Calculated properties

the reaction Al(C2H5)3* → Al(C2H5)2* + C2H5* on Al/Ni-terminated NiAl(110) precovered with 1.2 iPr-amd per nm², 1.64 nm² cell, iPr-amd: N,N'-diisopropylacetamidinate
functional: RPBE//rev-vdW-DF2
remark: an earlier saddle may be higher
saddle-point energy with respect to the gaseous reactant: 2.48 eV

the reaction Ru(dmbd)(CO)3* → Ru(CO)3* + dmbd* on Al-terminated RuAl(100) precovered with 1.2 dmbd per nm², 1.61 nm² cell, dmbd: 2,3-dimethylbutadiene
functional: rev-vdW-DF2
remark: this method missed its lab check on clean surfaces' barriers; any barrier to entering the layer is left out
saddle-point energy with respect to the gaseous reactant: -0.61 eV

the reaction SiCl3F* → SiCl2F* + Cl* on Si/Ti-terminated C54-TiSi2(131) (axes a < b < c)
functional: RPBE//rev-vdW-DF2
saddle-point energy with respect to the gaseous reactant: 0.49 eV

reaction Rh(EtCp)(cod)* → Rh(EtCp)* + cod* on Rh(111) precovered with 5.7 CO per nm², 1.57 nm² cell, cod: 1,5-cyclooctadiene
functional: r2SCAN+rVV10//rev-vdW-DF2
remark: the same calculation in rev-vdW-DF2 missed its lab check on clean surfaces' barriers; the barrier may be too high, as the path starts above the reactants' lowest state; any barrier to entering the layer is left out; DFT didn't follow the whole path; the slab's lower magnetic state isn't used
saddle-point energy with respect to the gaseous reactant: -1.08 eV